DFT results

1. (0001) VMo4 surface (space group R-3m), d_slab = 4.5 Å: DFT-PBEsol calculated bandgap energy 0.00 eV